Calculated properties

1. polar orthorhombic (Pca21) HfO2 with Ba on 3.12% of the cation sites and compensating vacancies on 1.56% of the O sites, clamped to the polar phase's (111) plane at -3% biaxial strain, in its own lowest orientation, one quasi-random Hf31BaO63 cell: r2SCAN+rVV10 (remark: not checked against measurements) energy relative to the polar orthorhombic Pca2_1 film 0.0 meV per formula unit
2. gas-phase ligand exchange SiH3N(CH3)2 + Al(CH3)3 → SiH3CH3 + Al(N(CH3)2)(CH3)2: transition-state theory with Eckart tunneling on r2SCAN-D4//ωB97X-D3(BJ) (remark: not checked against measurements; overstated, as the saddle lies below the reactants) log10 of the high-pressure-limit rate constant (cm³ molecule⁻¹ s⁻¹) at 100 °C -17.2, log10 of the high-pressure-limit rate constant (cm³ molecule⁻¹ s⁻¹) at 200 °C -17.0, log10 of the high-pressure-limit rate constant (cm³ molecule⁻¹ s⁻¹) at 300 °C -16.8, log10 of the high-pressure-limit rate constant (cm³ molecule⁻¹ s⁻¹) at 400 °C -16.6
3. F⁻ + CF3CF2CFCF2CF3⁺ (rearranged) ion-pair channel of gas-phase C5F12 under electron impact, parent molecule: perfluoropentane: B2GP-PLYP-D3(BJ)//ωB97X-D3(BJ) (remark: not checked against measurements) thermochemical threshold E_th(0 K) 10.74 eV
4. a-SiO2 with an OH site density of 4.1 sites/nm², reaction Mo(CO)6 → Mo(CO)5* + CO at a full inhibitor layer of HCOOH (bound by HCOOH + OH* → CHO2* + H2O; 4.1 per nm²), A = 1.45 nm² per cell: rev-vdW-DF2//r2SCAN+rVV10 (remark: not checked against measurements; one patch of a glass that a learned potential made; the separated products may be too high; the slab has a lower form) reaction energy from the separated reactants to the separated products 1.06 eV
5. O adatom defect in free-standing monolayer MoSi2N4: r2SCAN+rVV10 preferred charge state when the Fermi level lies at the middle of the band gap -1 e
6. a free-standing (111) film of 5 cation layers cut from non-polar orthorhombic (Pbcn) HfO2, indexed on a 4.9 × 5.7 × 5.2 Å cell, in-plane lattice relaxed, with areas as cut, bare: one-shot HSE06 on r2SCAN+rVV10 orbitals and geometries (remark: not checked against measurements; the film left that phase as it relaxed, and what it became depends on the search) surface excess energy per unit area relative to the parent crystal, averaged over both sides 1.085 J/m^2, energy difference E − E_m (m: bulk monoclinic P21/c phase) 391.4 meV per cation
7. wurtzite GaN [P63mc], interstitial O, charge -1, spin 1/2, about Cs symmetry, nucleus: N with 4 Ga at 1.83 to 2.27 Å and 1 O at 2.10 Å, with the most spin: HSE06 (remark: this charge is never the stable one) p-orbital spin population in the atom's PAW sphere 0.439 electrons
8. LuCd2 [P6/mmm], (0001) top surface, current along [11-20], single crystal with fully diffuse surfaces: PBEsol + a Boltzmann size-effect model (remark: not checked against measurements; its bulk resistivity comes from a calculation that missed its lab check; the phonons aren't converged; the lattice has imaginary phonons at 295 K in one or more functionals) resistivity of a 5 nm wide square wire at 295 K 38.3 micro-ohm cm, resistivity of a 10 nm wide square wire at 295 K 28.1 micro-ohm cm, resistivity of a 20 nm wide square wire at 295 K 22.9 micro-ohm cm
9. W-site Ti paired with a neighbouring Se vacancy in free-standing ML 2H-WSe2: r2SCAN+rVV10 (remark: not checked against measurements) formation energy when neutral (from hcp Ti, bcc W and solid Se) 1.90 eV
10. the reaction SiI2CH2CHCH2* → SiICH2CHCH2* + I* on Si-terminated IrSi(011) (axes b < a < c): RPBE//rev-vdW-DF2 (remark: not checked against measurements) surface reaction energy ΔE, each adsorbate in its own cell -0.58 eV
11. transition state for MoO2Br2 + Si(OCH3)(OSiH3)3 → MoO2(CH3O)Br + SiBr(OSiH3)3 in the gas phase, singlet path; second reactant: a molecular model of a methoxy group; surface modeled: silica: ωB97X-D3(BJ) r(Si–Br) for the bond being formed 2.31 angstrom, Mayer bond order of the forming Si-Br bond 0.78
12. a-TiO2 with an OH site density of 4.1 sites/nm², reaction O-H* + MoO2Cl2 → O-MoO2Cl* + HCl at a full inhibitor layer of (dimethylamino)trimethylsilane (bound by SiMe3(NMe2) + H* → SiC3H9* + C2H7N; 3.4 per nm²), less one molecule per cell,, A = 1.46 nm², P = 10 Pa: transition-state theory on optB88-vdW//r2SCAN+rVV10 (remark: not checked against measurements; one patch of a glass that a learned potential made; with estimated vibrations) log10 of the site-normalised net rate (s⁻¹) at 250 °C, parallel reactions not considered 0.4, log10 of the site-normalised net rate (s⁻¹) at 400 °C, parallel reactions not considered 0.0, log10 of the site-normalised net rate (s⁻¹) at 550 °C, parallel reactions not considered -0.3
13. nickel (111) surface, bare before adsorption, with 6.4 × 10¹⁴ H atoms/cm² adsorbed, reaction H(g) → H(surface), surface area of 0.62 nm² per cell: RPBE//r2SCAN+rVV10 (remark: r2SCAN+rVV10 missed its lab check; its electronic state is in doubt) cumulative average reaction energy up to this coverage, starting from zero -2.66 eV
14. nickel monoaluminide [No. 221], Ag diffusion by exchange with a vacancy, substitutional on the Ni site, paired with V_Ni: r2SCAN (remark: this method missed its lab check; an upper bound) extrinsic diffusion activation energy (fixed vacancy concentration) 2.71 eV
15. a-InGaZnO4 at a low density of 5.53 g/cm³, O atom (bonded to 1 In and 2 Ga; 2.73 Å from the defect) at an O vacancy holding two H (charge 0; as two H on metals; the missing O was bonded to 2 In and 2 Zn; nearest metals In at 2.0 Å, Zn at 2.2 Å, In at 2.3 Å, Zn at 2.5 Å and Zn at 3.5 Å): r2SCAN (remark: not checked against measurements; a learned potential made the glass; with the core hole its sign may differ) initial-state chemical shift of the O 1s binding energy from its mean in the defect-free film 0.30 eV, initial-state chemical shift of the O 1s XPS binding energy from the same atom's defect-free value -0.22 eV
16. N dangling bond (back-bonded to two Si) near the SiO2/Si3N4 interface, 4.9 Å into the amorphous Si3N4 from interface 1, total charge 0, reaction: N-H → bare N + H on a nearby anion: HISS (remark: one path at one site in one model; not checked against measurements) activation barrier in the forward direction 2.27 eV, back-reaction barrier, E_b,rev 0.44 eV, reaction energy, ΔE 1.83 eV
17. the gas-phase dissociative ionization e⁻ + MoBr(CO)3 → MoBr(CO)2⁺ + CO + 2 e⁻: ωB97M-V//ωB97X-D3(BJ) (remark: not checked against measurements; a ground state's spin is unsure) thermochemical threshold E_th(0 K) 9.43 eV
18. Si(001)/SiO2 interface, Si dangling bond (backed by three Si, a model of the Pb1 centre) with added O near the interface, at a depth of 0.7 Å in the Si from interface 2: HISS (remark: one site in one model; the site was built around H, so may be tight; a lower structure may be missing; the passivant also bonds to other atoms; the defect moves or rebonds away from this site; a nearby site is lower; not checked against measurements) passivation reaction energy ΔE_r (products minus reactants, O2 molecules as the atom reservoir, E_F at mid-gap of Si) -3.17 eV, passivation reaction energy (negative if exothermic) from H2O, releasing H2 (Fermi level at mid-gap of Si) -0.42 eV
19. N(CH3)2 adlayer on the Al/Rh-terminated RhAl(110) surface, in-plane cell area 1.01 nm²: rev-vdW-DF2 work function Φ at 1.0 nm⁻² 4.41 eV, Bader net charge per adsorbed species (mean) at 1.0/nm² -0.62 e, work function Φ at 2.0 nm⁻² 3.99 eV, Bader net charge per adsorbed species (mean) at 2.0/nm² -0.64 e, work function Φ at 3.0 nm⁻² 3.71 eV, Bader net charge per adsorbed species (mean) at 3.0/nm² -0.66 e
20. bare RuAl(110), surface Ru atom (bonded to 6 Al and 4 Ru, and to C and S of the adsorbate; level with the adsorbate-free surface's top heavy atom) beside intact adsorbed COS, coverage 1.00 per nm²: r2SCAN+rVV10 (remark: at best metastable, as a reacted form is lower) Ru-Al bond length (min) 2.55 angstrom, maximum Ru–Al bond length 2.73 angstrom, shortest Ru–Ru bond length 2.96 angstrom, largest bond length d(Ru–Ru) 3.00 angstrom, Ru(surface)-C(adsorbate) bond distance 2.09 angstrom, Ru(surface)-S(adsorbate) bond distance 2.41 angstrom
21. neutral C atom interacting with a neutral Sc atom in vacuum, most stable electronic state found, E = 0 for the dissociated atoms: scalar-relativistic MP2 (remark: not checked against measurements) pair potential V(r) at r = 0.8 Å 61.65 eV, pair potential V(r) at r = 0.9 Å 34.50 eV, pair potential V(r) at r = 1 Å 18.82 eV, pair potential V(r) at r = 1.1 Å 9.811 eV, pair potential V(r) at r = 1.2 Å 4.534 eV, pair potential V(r) at r = 1.3 Å 1.303 eV
22. 4H-carborundum, V_Si-F_C complex, 4H polytype, charge +1, spin 1, on the hexagonal site of Si and the quasi-cubic site of C, about Cs symmetry, nucleus: Si with 4 C at 1.83 to 1.90 Å, 1.83 Å from the atom with the most spin, mean of 2 alike, the higher in isotropic coupling's size of 2 such: r2SCAN on HSE06 geometries Voronoi spin population of the atom 0.008 electrons
23. Ruddlesden-Popper Ba2HfO4, (001) film at 0% biaxial strain, space group I4/mmm, the ideal Ruddlesden-Popper cell's axes a ≤ b, single domain at 0 K and fixed strain: PBEsol (remark: not checked against measurements) mean static relative permittivity 34.7, static dielectric constant perpendicular to the film 19.7, total (electronic + ionic) dielectric constant along a 42.2, b-axis static dielectric constant 42.2, static dielectric tensor component ε_cc 19.7
24. the reaction acac* → CH3C(O)CHC(CH2)O* + H* on Al/Ir-terminated IrAl(110), acac: acetylacetonate: rev-vdW-DF2 C-H bond length in the transition state (breaking bond) 1.44 angstrom, abs(ν_imag) at the TS, rigid slab 643 cm^-1, q_Bader(ads) at the TS -1.18 e, ZPE correction to E_a,fwd -0.12 eV